Q: What does vdW-DF2 give for SiH3(NMe2) on the adsorbate-free Ni(100) surface (coverage 1.04 per nm², reacted: split into SiC2H6N (on Ni) and 3 × H (on Ni), 3 Si-H bonds opened)?
A: The shortest Si_ads–Ni_surf bond distance is 2.28 Å.

Task: estimate the rev-vdW-DF2 result for SiH3SiHSiH3 adsorbed on Ni-terminated δ-Ni2Si(100) (axes b < a < c) precovered with 2.9 PF3 per nm² (1.05 nm² cell) (remark: the layer rearranges into a higher form than its reference, and a lower one may exist; an adsorbate has partly split).
Answer: smallest bond length between Si of the adsorbate and Ni of the surface 2.26 Å, smallest bond length between H of the adsorbate and Ni of the surface 1.54 Å, d_min(Si_ads-Si_surf) 2.67 Å, longest Si-H bond length in the adsorbate 1.75 Å and largest Si-Si bond length inside the adsorbate 2.91 Å